First-principles data

VRh deposited on InGaP₂(001) was studied in r2SCAN, where its specific interfacial energy equals 0.20 J/m^2.

CoSb deposited on AlN(000-1) was studied in r2SCAN, where its specific interfacial energy equals 2.07 J/m^2.

Within r2SCAN, NbN deposited on 4H-SiC(000-1) is found to have a specific interfacial energy of 0.25 J/m^2.

Within r2SCAN, VPd₂ deposited on F-terminated diamond(001) is found to have a specific interfacial energy of -2.52 J/m^2.

Tm on AlGaN2(10-10) was studied in r2SCAN, where its specific interfacial energy equals -3.56 J/m^2.

Within r2SCAN, Lu5Si3 on AlGaN2(0001) is found to have a specific interfacial energy of 0.11 J/m^2.

Yb on AlAs(001) was studied in r2SCAN, where its specific interfacial energy equals -1.61 J/m^2.

Within r2SCAN, Ca₂In deposited on InAlAs₂(001) is found to have a specific interfacial energy of -1.24 J/m^2.

CrPt₃ deposited on 4H-SiC(0001) was studied in r2SCAN, where its specific interfacial energy equals -0.18 J/m^2.

Within r2SCAN, NbN deposited on GaN(10-10) is found to have a specific interfacial energy of 1.13 J/m^2.

PtIn₂ deposited on AlGaN₂(10-10) was studied in r2SCAN, where its specific interfacial energy equals 1.87 J/m^2.

V₃Sn deposited on InGaAs₂(001) was studied in r2SCAN, where its specific interfacial energy equals 0.29 J/m^2.

Fe₂P deposited on 3C-SiC(001) was studied in r2SCAN, where its specific interfacial energy equals 1.68 J/m^2.

VCo₂Ga deposited on β-Ga₂O₃(001) was studied in r2SCAN, where its specific interfacial energy equals 1.80 J/m^2.

Within r2SCAN, VGe₂ deposited on F-terminated diamond(001) is found to have a specific interfacial energy of -2.81 J/m^2.

TaN deposited on Ga₂AsP(001) was studied in r2SCAN, where its specific interfacial energy equals 0.44 J/m^2.